DFT results

HSE run on RbCaCl3 (R3c, No. 161), (11-20) facet, 7.5 Å thick film finished: surface energy per unit area = 0.2 J/m^2